DFT results

α-quartz SiO2, (H_i–F_O) defect complex, charge +1, spin 1/2, about C1 symmetry, nucleus: O with 2 Si at 1.61 to 1.62 Å, 2.48 Å from the atom with the most spin / HSE06 (remark: this charge is never the stable one) / principal ¹⁷O hyperfine value (smallest in size): -10.8 MHz / principal ¹⁷O hyperfine value (middle in size): -10.9 MHz / principal ¹⁷O hyperfine value (largest in size): -19.0 MHz / core-polarization part of the isotropic ¹⁷O hyperfine coupling: 1.73 MHz
non-crystalline Ga-Zn oxide of metal composition Ga:Zn = 1:2, O atom (neighbours Ga at 1.83 Å (which has 4 O), Zn at 1.93 Å (4 O), Zn at 2.00 Å (4 O); 2.56 Å from the defect) at interstitial H (charge 0; as H on metal; nearest metals Zn at 1.9 Å, Zn at 1.9 Å, Zn at 2.8 Å, Ga at 2.9 Å and Ga at 3.4 Å) / HSE06 on r2SCAN geometries (remark: a learned potential made the glass; the structure isn't a minimum in HSE06; this form is never the stable one in HSE06) / isotropic ¹⁷O hyperfine coupling: -8.0 MHz / principal ¹⁷O hyperfine value (smallest in size): -0.2 MHz / principal ¹⁷O hyperfine value (middle in size): -0.3 MHz / principal ¹⁷O hyperfine value (largest in size): -23.4 MHz
Al2O3 in R-3c, cleavage fracture on (11-20) planes, corundum-type structure / r2SCAN (remark: this method missed its lab check; leaves out plastic flow and lattice trapping) / Griffith mode-I fracture toughness (lowest over the crack front's directions): 1.40 MPa m^0.5 / Griffith mode-I fracture toughness (highest over the crack front's directions): 1.44 MPa m^0.5
dissociative electron capture by gaseous IrHCl3 to give IrCl3 + H⁻ / CCSD(T)//ωB97X-D3(BJ) (remark: not checked against measurements) / thermochemical threshold energy at 0 K: 1.93 eV